BeHgSi2As4 (space group I-4); mTASK; mean electron effective mass: 0.31 electron masses
BaGe2Mg2 (space group I4/mmm, No. 139); r2SCAN; formation energy: -0.56 eV per atom
C6H6Cl6FeO9Ru2 (space group P-1, No. 2); rVV10; largest spin moment on one atom: 3.409 μB
Pt10CoNi (space group P2/m); r2SCAN (remark: not the ground state); density: 19.09 g/cm³; mean distance to the nearest neighbour: 2.657 Å; lattice constant a: 5.416 Å; lattice constant b: 4.703 Å; lattice constant c: 7.190 Å; β of the conventional cell: 100.8 °
BiIn (space group P4/mmm, No. 123), at 4 gigapascals; BLYP (remark: doubtful); mean Fermi velocity: 8.676 10⁵ m/s
Mn2Pd5Sb (space group I4/mmm, No. 139); r2SCAN (remark: not the ground state); formation energy: -0.44 eV per atom
Co3NbTi2 (space group P4/mmm, No. 123); MACE-MPA-0 (machine-learned potential); volume: 13.6 Å³ per atom
Mn3Sn (space group P63/mmc, No. 194), at 6 gigapascals; PBEsol; change in volume: -3.216 %
AsTa (space group P-62m, No. 189); AM05; volume: 19.5 Å³ per atom
YPt2Sn (space group P63/mmc), -1.5% uniaxial strain along [1-100]; LDA; density of states within about 0.2 eV of the Fermi level: 0.441 states/eV per atom
Au4NiPt5 (space group P4/mmm, No. 123); EAM (force field) (remark: doubtful: it relaxed to a cell whose proportions differ from the given one's by over 8%); bulk modulus: 218 GPa
BaO6PbTa2 (space group P4/mmm, No. 123); MACE-MPA-0 (machine-learned potential); bulk modulus: 171 GPa